Calculated properties

Formula & Symmetry & System & Method & Remark & Result \\
\hline
BiSb5Te6 & P3m1 & Si substituting for Sb (site 3 of 5), 1 in 15 & PBE+D3(BJ) & doubtful & substitution energy 0.84 eV \\
O3SiZn & C2/m, no. 12 & neutral H interstitial defect (H_i), 30-atom cell, μi = μi(pure element) & AM05 & doubtful: it includes the strain energy of another functional's geometry & defect formation energy 1.78 eV \\